Simulation summary

Formula	Theory	Remark	Thermochemical threshold at 0 K [eV]
the gas-phase dissociative ionization e⁻ + AuCl(PF3) → AuCl⁺ + PF3 + 2 e⁻	ωB97M-V//ωB97X-D3(BJ)	not checked against measurements	12.47
gas-phase DI channel e⁻ + ReOF5 → 2e⁻ + ReOF4⁺ + F	B2GP-PLYP-D3(BJ)//ωB97X-D3(BJ)	not checked against measurements	13.20